Calculated properties

* orthorhombic URuSi in Pnma, spin-paired calculation: DFT (r2SCAN) bulk modulus 192 GPa
* tetragonal ScCo2Si2 in P4/nmm: DFT (r2SCAN) bulk modulus 173 GPa
* orthorhombic Th2ScH6 in Immm: r2SCAN+rVV10 bulk modulus 94 GPa
* hexagonal LiLuPb in P63/mmc: DFT (r2SCAN) bulk modulus 56 GPa
* tetragonal Ti3Co5B2 in P4/mbm: DFT-PBE bulk modulus 223 GPa
* Na3SbS4 in I-42m: r2SCAN+rVV10 bulk modulus 25 GPa
* tetragonal Ti2Rh in I4/mmm: DFT (r2SCAN) bulk modulus 174 GPa
* WO2I2 in Pnma: r2SCAN+rVV10 bulk modulus 45 GPa
* Ti3VAlSiC2 in P3m1: DFT (r2SCAN) bulk modulus 170 GPa
* orthorhombic W3B in Pnma, spin-paired calculation: DFT (r2SCAN) bulk modulus 327 GPa
* cubic Th6InAlC2 in Fm-3m: DFT (r2SCAN) bulk modulus 90 GPa
* CrBO3 in R-3c: DFT (r2SCAN) bulk modulus 214 GPa
* rhombohedral BiAu3S3 in R3c: DFT (r2SCAN) bulk modulus 36 GPa
* orthorhombic BaEuSn2O6 in Cmmm: DFT (r2SCAN) bulk modulus 155 GPa
* trigonal Si6C8N3F15 in P-3: r2SCAN+rVV10 bulk modulus 56 GPa
* hexagonal YHTe in P-6m2: r2SCAN+rVV10 bulk modulus 75 GPa